GGA-PBE gives the (11-20) surface of PbSi2 (space group P3m1) (4.2 Å film) a theoretical direct band gap of 0.728 eV.

HSE06@PBE predicts that zinc-blende Si0.5Ge0.5(110) surface (4.0 Å slab, dangling bonds saturated with H) has a theoretical direct band gap of 2.841 eV.